| crystal | case | functional | remark | log10 of the prefactor of the reaction from the adsorbed state in s⁻¹ (250 °C) | log10 of the rate constant of the reaction from the adsorbed state in s⁻¹ (250 °C) |
|---|---|---|---|---|---|
| clean W(110) | reaction ethanedithiol → S* + C2H4* + S* + H* + H* (in which further bonds part too; ethanedithiol = 1,2-ethanedithiol), 1.13 nm² cell, gas at 10 Pa | transition-state theory on r2SCAN+rVV10 | this method missed its lab check on sticking probabilities; other bonds change too; the saddle covers only part of the step; the saddle may be that of another motion; with estimated vibrations | 13.4 | 10.5 |